First-principles data

We ran DFT-r2SCAN on an ordered alloy with Te on 1 of 8 As sites in GaAs [F-43m] (neutral Ga8As7Te cell of symmetry F-43m, in tension along [111], other stresses relaxed) and found that its transverse strain (perpendicular to the load and to [1-10], at 1% tensile strain) is -0.4 %, its transverse strain (perpendicular to the load and to [1-10], at 2.5% tensile strain) is -0.7 %, its transverse strain (perpendicular to the load and to [1-10], at 5% tensile strain) is -1.2 %, its transverse strain (perpendicular to the load and to [1-10], at 7.5% tensile strain) is -1.5 %, its transverse strain (perpendicular to the load and to [1-10], at 10% tensile strain) is -1.8 % and its transverse strain (perpendicular to the load and to [1-10], at 12.5% tensile strain) is -2.1 %. We ran HSE06-D3(BJ)//r2SCAN+rVV10 on the reaction O-H* + SiH(NMe2)3 → O-SiH(NMe2)2* + HNMe2 (first ligand exchange) on hydroxylated monoclinic HfO2(001), with 7.6 bridging OH per nm² (1.06 nm² cell) and found that its lowest unoccupied level of the slab (after the step, with any gaseous product gone, relative to vacuum) is -1.20 eV. When O interstitial near the SiO₂–Si(111) interface (0.7 Å into the Si from interface 2, bonded to 2 Si at charge 0, bonded to 2 Si at charge -2) is calculated with DFT-r2SCAN (remark: one site in one model; one charge is only metastable; its rebonding leaves an atom further out short of a bond; its depth differs with its charge; the same calculation in HSE06 missed its lab check), the transition level above valence band of Si (-1/-2) is 1.09 eV. We ran r2SCAN with HSE06 band edges on Al-site Ir in InAl₃P₄ [#215] (an ordered alloy) and found that its highest stable charge is 2 e. We ran LC-ωPBE-D3(BJ)/SMD//B3LYP-D4 on the aqueous cleavage of the Si-Si bond of SiH(OH)2-SiH3 (a cluster model of silicon) by water (helped by NH3) (3 further explicit waters, etchant at 1 mol/L, associative path) (remark: this method missed its lab check) and found that its Gibbs energy barrier at 25 °C (largest rise from the reactants or any minimum reached first) is 64.0 kJ/mol and its log10 of the Eyring rate per bond in s⁻¹ (25 °C, 1 mol/L of etchant) is 1.6. We ran PBEsol (partly with r2SCAN force constants) + T-matrix on Al-site Bi in alpha-aluminum oxide [#167] (neutral) (remark: not checked against measurements) and found that its lowest resonant phonon-scattering frequency (sharp or broad, from the scattering phase shifts) is 2.7 THz. We ran DFT-r2SCAN on interstitial H (charge -1; with two electrons trapped on metals) in amorphous oxide of Ga and Zn in the atomic ratio 5:1 (remark: not checked against measurements; a learned potential made the glass; with the core hole its sign may differ; some sites may ionize in a larger cell; some sites aren't minima in HSE06; most sites include a lasting rearrangement of the glass) and found that its scatter (1σ) of the initial-state O 1s binding-energy shift (among 36 sites, each averaged over the O other than a hydroxyl's within 4 Å of the defect, relative to the same atoms without it) is 0.10 eV. We ran HSE06 ΔSCF on r2SCAN+rVV10 geometries on a Cl atom (in Cl2Ta; bonded to Ta) of the adsorbed product of the step O-H* + (O)2TaCl3* → (O)3TaCl2* + HCl (earlier: TaCl5 binds at O-H and loses Cl as HCl, then the grafted group loses Cl as HCl to another O-H) on amorphous SiO2 with 4.1 OH per nm² (coverage 0.69 per nm²) (remark: not checked against measurements; one small patch, and a learned potential made the glass; the surface is metastable, as it has a lower form; the product may have lower forms) and found that its core-level Cl 2p3/2 binding-energy shift (relative to Cl bonded to Ta in gaseous TaCl5, a mean over 5 such atoms) is -0.17 eV.